- hexagonal BaAg5 (P6/mmm), neutral missing Ag atom (v_Ag) (8-fold site), silver-rich, 36 atoms/cell: DFT (PBEsol) formation energy 0.8 eV
- trigonal Ga4N2PAs (P3m1), neutral Ga on the P site (Ga_P), pure-element reservoirs, 32-atom supercell: SevenNet-l3i5 (machine-learned potential) formation energy 1.6 eV
- HfZrN2 (P-6m2), neutral H interstitial, 36-atom cell, from the pure elements: DFT (PBE) formation energy 0.5 eV
- rhombohedral HfNb3C4 (R-3m), neutral missing C atom (v_C) (next to 6 Nb), pure-element reservoirs, 32-atom supercell: r2SCAN meta-GGA (remark: doubtful: it includes the strain energy of another functional's geometry) formation energy 0.3 eV
- CSi3 (P3m1), neutral C vacancy, 36-atom cell, C-rich: PET-OMat-S (machine-learned potential) formation energy -1.1 eV
- monoclinic ordered ZnGe0.5Si0.5N2 (Pc), neutral missing Si atom (v_Si), pure-element reservoirs, 32-atom supercell: DFT (PBEsol) formation energy 11.4 eV
- rhombohedral ordered InSe0.5S0.5 (R3m), neutral missing S atom (v_S), pure-element reservoirs, 28-atom supercell: PBE+D3(BJ) formation energy 2.6 eV
- hexagonal ordered Ta0.5Nb0.5N (P-6m2), neutral missing N atom (v_N), pure-element reservoirs, 36-atom supercell: DFT-LDA formation energy 5.4 eV
- rhombohedral MoAl5 (R-3c), neutral missing Al atom (v_Al) (next to 10 Al and 2 Mo), molybdenum-rich, 48 atoms/cell: r2SCAN+rVV10 (remark: doubtful) formation energy 0.9 eV
- MgZn3O4 (Pm-3m), neutral Zn-on-Mg antisite, 32-atom cell, from the pure elements: PW91 (remark: doubtful: it includes the strain energy of another functional's geometry) formation energy 3.0 eV
- cubic manganese sulfide (Fm-3m), neutral missing S atom (v_S), sulfur-rich, 32 atoms/cell: DFT-LDA (remark: doubtful) formation energy 1.7 eV
- ZrHfS2Se2 (P-3m1), neutral S-on-Se antisite, 24-atom cell, from the pure elements: PBE+D3(BJ) formation energy -0.6 eV
- monoclinic Si5C3Ge2 (Cm), neutral missing Si atom (v_Si) (site 2 of 3), pure-element reservoirs, 30-atom supercell: PBE+D3(BJ) (remark: doubtful: it includes the strain energy of another functional's geometry) formation energy 0.1 eV
- hexagonal Ag3Cu2In (P-6m2), neutral missing In atom (v_In), pure-element reservoirs, 24-atom supercell: DFT (PBE) formation energy -0.5 eV
- tetragonal Cu2NF (P-4m2), neutral missing F atom (v_F), pure-element reservoirs, 32-atom supercell: SevenNet-0 (machine-learned potential) formation energy 3.2 eV
- Heusler CrFe2Al, neutral Cr on the Fe site (Cr_Fe), pure-element reservoirs, 32-atom supercell: PET-OMat-S (machine-learned potential) formation energy 0.2 eV
- trigonal In5AlP4As2 (P3m1), neutral Al on the In site (Al_In) (site 4 of 5), pure-element reservoirs, 36-atom supercell: DFT-LDA (remark: doubtful: it includes the strain energy of another functional's geometry) formation energy -0.6 eV
- monoclinic Al12P9Sb2As (Cm), neutral P on the Al site (P_Al) (site 8 of 8), pure-element reservoirs, 24-atom supercell: r2SCAN meta-GGA formation energy 3.4 eV
- trigonal ordered W0.5Mo0.5Se1.5Te0.5 (P3m1), neutral missing W atom (v_W), pure-element reservoirs, 24-atom supercell: DFT (PBE) (remark: doubtful: it includes the strain energy of another functional's geometry) formation energy 4.5 eV
- trigonal HfZr2CN2 (P3m1), neutral missing Zr atom (v_Zr) (next to 6 N), pure-element reservoirs, 24-atom supercell: PET-MAD-S 1.6 (machine-learned potential) formation energy 3.3 eV
- rhombohedral SnSb2Te4 (R-3m), neutral Te on the Sn site (Te_Sn), pure-element reservoirs, 28-atom supercell: rev-vdW-DF2 formation energy 1.4 eV
- Ta2O5 (Cmmm), neutral O vacancy (site 1 of 3), 28-atom cell, O-rich: SevenNet-0 (machine-learned potential) formation energy 5.1 eV
- orthorhombic NbTi3O8 (Cmmm), neutral missing Ti atom (v_Ti) (site 1 of 2), pure-element reservoirs, 24-atom supercell: DFT-LDA (remark: doubtful: it includes the strain energy of another functional's geometry) formation energy 10.4 eV
- Zr2TaNbN4 (P-6m2), neutral C interstitial, 32-atom cell, from the pure elements: DFT (PBE) formation energy 4.8 eV
- trigonal aluminum antimonide (P3m1), neutral missing Al atom (v_Al), (0001) biaxial strain ε = +2.25%, 36-atom cell, Sb-rich limit: DFT (PBE) (remark: doubtful: it includes the strain energy of another functional's geometry) formation energy 2.0 eV
- monoclinic In2GeSiO7 (Cm), neutral H interstitial (H_i), pure-element reservoirs, 33-atom supercell: BLYP+D3(BJ) (remark: doubtful: it includes the strain energy of another functional's geometry) formation energy 0.7 eV
- orthorhombic ordered Sn0.25Ge0.25Si0.5O2 (Imm2), neutral missing O atom (v_O) (site 3 of 4), pure-element reservoirs, 36-atom supercell: r2SCAN meta-GGA formation energy 5.2 eV
- tetragonal ordered KTa0.5Nb0.5O3 (P4/mmm), neutral native K interstitial (K_i), pure-element reservoirs, 30-atom supercell: DFT (PBEsol) (remark: doubtful: it includes the strain energy of another functional's geometry) formation energy 4.3 eV
- rhombohedral Si2CGe (R3m), neutral missing Ge atom (v_Ge), pure-element reservoirs, 28-atom supercell: DFT (PBE) (remark: doubtful: it includes the strain energy of another functional's geometry) formation energy -2.8 eV
- orthorhombic ordered Hf0.5Ti0.5Si2 (Amm2), neutral missing Hf atom (v_Hf), pure-element reservoirs, 30-atom supercell: DFT (PBE) (remark: doubtful: it includes the strain energy of another functional's geometry) formation energy 3.1 eV
- hafnium disulfide, neutral missing S atom (v_S) in a sheet, hafnium-rich, 36 atoms/cell: DFT (PBE) formation energy 1.0 eV
- Zn4TeSe3 (P-43m), neutral Te-on-Se antisite, 32-atom cell, from the pure elements: r2SCAN meta-GGA formation energy 0.6 eV